{"formula": "LaSn2S4", "sg": "Cmcm", "case": "119Sn Mössbauer spectrum", "xc": "r2SCAN+rVV10", "Sn isomer shift δ (vs. CaSnO3 or SnO2) [mm/s]": 3.27, "QS(Sn) [mm/s]": 0.39, "tin electric field gradient (V_zz) [×10²¹ V/m²]": -4.57, "EFG asymmetry (Sn)": 0.42}
{"formula": "NiSnOS", "sg": "P-1, No. 2", "case": "Sn-119 Mossbauer data", "xc": "r²SCAN", "Sn isomer shift δ (vs. CaSnO3 or SnO2) [mm/s]": 2.73, "QS(Sn) [mm/s]": 2.37, "tin electric field gradient (V_zz) [×10²¹ V/m²]": -28.0, "EFG asymmetry (Sn)": 0.38}
{"formula": "Ni5SnO4(BO3)2", "sg": "Pnma, No. 62", "case": "Sn-119 Mossbauer data", "xc": "r²SCAN", "Sn isomer shift δ (vs. CaSnO3 or SnO2) [mm/s]": 0.33, "QS(Sn) [mm/s]": -1.18, "tin electric field gradient (V_zz) [×10²¹ V/m²]": 13.7, "EFG asymmetry (Sn)": 0.49}
{"formula": "Rh4Zn2AlSn", "sg": "P4/mmm, No. 123", "case": "Sn-119 Mossbauer data", "xc": "r²SCAN", "Sn isomer shift δ (vs. CaSnO3 or SnO2) [mm/s]": 1.24, "QS(Sn) [mm/s]": -0.06, "tin electric field gradient (V_zz) [×10²¹ V/m²]": 0.75, "EFG asymmetry (Sn)": 0.00}
{"formula": "Sr4Al3Sn", "sg": "Pmm2, No. 25", "case": "Sn-119 Mossbauer data", "xc": "r²SCAN", "Sn isomer shift δ (vs. CaSnO3 or SnO2) [mm/s]": 1.86, "QS(Sn) [mm/s]": 0.45, "tin electric field gradient (V_zz) [×10²¹ V/m²]": -4.90, "EFG asymmetry (Sn)": 0.82}
{"formula": "U3Cu3Sn4", "sg": "I-43d", "case": "119Sn Mössbauer spectrum", "xc": "r²SCAN", "Sn isomer shift δ (vs. CaSnO3 or SnO2) [mm/s]": 1.85}
{"formula": "HfSn(PO4)2", "sg": "C2/m", "case": "119Sn Mössbauer spectrum", "xc": "r²SCAN", "Sn isomer shift δ (vs. CaSnO3 or SnO2) [mm/s]": 4.60, "QS(Sn) [mm/s]": 0.85, "tin electric field gradient (V_zz) [×10²¹ V/m²]": -9.80, "EFG asymmetry (Sn)": 0.51}
{"formula": "Nb2SnC MAX phase", "case": "Sn-119 Mossbauer data", "xc": "r²SCAN", "Sn isomer shift δ (vs. CaSnO3 or SnO2) [mm/s]": 1.97, "QS(Sn) [mm/s]": 2.13, "tin electric field gradient (V_zz) [×10²¹ V/m²]": -25.7, "EFG asymmetry (Sn)": 0.00}
{"formula": "Sc3AuAl3Sn2", "sg": "P-62m, No. 189", "case": "Sn-119 Mossbauer data", "xc": "r²SCAN", "Sn isomer shift δ (vs. CaSnO3 or SnO2) [mm/s]": 1.71, "QS(Sn) [mm/s]": 0.92, "tin electric field gradient (V_zz) [×10²¹ V/m²]": -11.1, "EFG asymmetry (Sn)": 0.00}
{"formula": "Sr2Ag2Sn", "sg": "P4/mbm", "case": "119Sn Mössbauer spectrum", "xc": "r²SCAN", "Sn isomer shift δ (vs. CaSnO3 or SnO2) [mm/s]": 2.11, "QS(Sn) [mm/s]": -0.27, "tin electric field gradient (V_zz) [×10²¹ V/m²]": 3.30, "EFG asymmetry (Sn)": 0.00}
{"formula": "SnAs3", "sg": "Pmm2", "case": "119Sn Mössbauer spectrum", "xc": "r²SCAN", "Sn isomer shift δ (vs. CaSnO3 or SnO2) [mm/s]": 2.45, "QS(Sn) [mm/s]": -0.53, "tin electric field gradient (V_zz) [×10²¹ V/m²]": 6.45, "EFG asymmetry (Sn)": 0.05}
{"formula": "C36H36Fe2O2S2Sn", "sg": "P1, No. 1", "case": "Sn-119 Mossbauer data", "xc": "r2SCAN+rVV10", "Sn isomer shift δ (vs. CaSnO3 or SnO2) [mm/s]": 1.16, "QS(Sn) [mm/s]": -1.16, "tin electric field gradient (V_zz) [×10²¹ V/m²]": 12.6, "EFG asymmetry (Sn)": 0.83}
{"formula": "ZnMnSnO4", "sg": "P4_122, No. 91", "case": "Sn-119 Mossbauer data", "xc": "r²SCAN", "Sn isomer shift δ (vs. CaSnO3 or SnO2) [mm/s]": 0.24, "QS(Sn) [mm/s]": -0.22, "tin electric field gradient (V_zz) [×10²¹ V/m²]": 2.67, "EFG asymmetry (Sn)": 0.02}
{"formula": "CaRhSn2", "sg": "Cmcm, No. 63", "case": "Sn-119 Mossbauer data", "xc": "r²SCAN", "Sn isomer shift δ (vs. CaSnO3 or SnO2) [mm/s]": 1.84, "QS(Sn) [mm/s]": -1.20, "tin electric field gradient (V_zz) [×10²¹ V/m²]": 14.3, "EFG asymmetry (Sn)": 0.31}
{"formula": "ZrPd4Sn", "sg": "Cmmm, No. 65", "case": "Sn-119 Mossbauer data", "xc": "r²SCAN", "Sn isomer shift δ (vs. CaSnO3 or SnO2) [mm/s]": 1.33, "QS(Sn) [mm/s]": -0.34, "tin electric field gradient (V_zz) [×10²¹ V/m²]": 4.00, "EFG asymmetry (Sn)": 0.35}
{"formula": "Ba2Ir2Sn2N", "sg": "C2/m, No. 12", "case": "Sn-119 Mossbauer data", "xc": "r²SCAN", "Sn isomer shift δ (vs. CaSnO3 or SnO2) [mm/s]": 1.87, "QS(Sn) [mm/s]": 1.23, "tin electric field gradient (V_zz) [×10²¹ V/m²]": -13.4, "EFG asymmetry (Sn)": 0.83}